Calculated properties

We ran HSE06 hybrid DFT on the (010) surface of MgCd2Te3 (Cc) (6.9 Å film) and found that its mean nearest-neighbour distance is 2.763 Å, its extent of the slab's atomic coordinates along the surface normal is 4.975 Å and its minimum distance between any two atoms is 2.738 Å.
When the MnCo3Al2(101) surface (P4/mmm, no. 123) (8.0 Å film) is calculated with GGA-PBEsol, the mean nearest-neighbour distance is 2.400 Å, the extent of the slab's atomic coordinates along the surface normal is 7.022 Å and the minimum distance between any two atoms is 2.375 Å.
When the Pt4Cu3Al(100) surface (C2/m, no. 12) (9.9 Å film) is calculated with r2SCAN meta-GGA, the mean nearest-neighbour distance is 2.579 Å, the extent of the slab's atomic coordinates along the surface normal is 8.087 Å and the minimum distance between any two atoms is 2.520 Å.
When a nanosheet of Mo2Se3Te (Pm, no. 6) (3 layers) is calculated with r2SCAN+D3(BJ), the mean nearest-neighbour distance is 2.564 Å, the thickness t measured between outermost atomic centres is 17.01 Å and the average layer spacing d_avg is 6.659 Å.
When the InAlS2(100) surface (C2, no. 5) (15.0 Å film) is calculated with GGA-PBEsol, the mean nearest-neighbour distance is 2.398 Å, the extent of the slab's atomic coordinates along the surface normal is 14.43 Å and the minimum distance between any two atoms is 2.244 Å.
When a nanosheet of ZrTe2 (P63mc, no. 186) (1 layer) is calculated with r2SCAN+D3(BJ), the mean nearest-neighbour distance is 2.908 Å, the thickness t measured between outermost atomic centres is 3.542 Å and the lattice parameter a is 3.995 Å.
When a (110) surface slab of ZrAu2 (about 10 Å thick, with Cd for the outermost Au) is calculated with GGA-PBEsol, the mean nearest-neighbour distance is 2.819 Å, the thickness t measured between outermost atomic centres is 8.443 Å and the d_NN between a substituted site and the rest of the film is 2.970 Å.
When the Rh5AgIn4(101) surface (P4/mmm, no. 123) (6.2 Å film) is calculated with r2SCAN meta-GGA, the mean nearest-neighbour distance is 2.660 Å, the extent of the slab's atomic coordinates along the surface normal is 5.468 Å and the minimum distance between any two atoms is 2.594 Å.
When the Sn2Ge3SeTe4(11-20) surface (R3m, no. 160) (4.3 Å film) is calculated with r2SCAN meta-GGA, the mean nearest-neighbour distance is 2.753 Å, the extent of the slab's atomic coordinates along the surface normal is 2.154 Å and the minimum distance between any two atoms is 2.585 Å.
We ran r2SCAN meta-GGA on the Ca2Pd2Ga(010) surface (C2/c, no. 15) (8.5 Å film) and found that its mean nearest-neighbour distance is 2.658 Å, its extent of the slab's atomic coordinates along the surface normal is 7.201 Å and its minimum distance between any two atoms is 2.458 Å.
When the cubic K2GeF6(110) surface (5.8 Å film) is calculated with HSE06 hybrid DFT, the mean nearest-neighbour distance is 2.004 Å, the extent of the slab's atomic coordinates along the surface normal is 5.120 Å and the minimum distance between any two atoms is 1.782 Å.
We ran r2SCAN meta-GGA on the CaPdBi(100) surface (Pnma, no. 62) (14.8 Å film) and found that its mean nearest-neighbour distance is 2.845 Å, its extent of the slab's atomic coordinates along the surface normal is 14.71 Å and its minimum distance between any two atoms is 2.695 Å.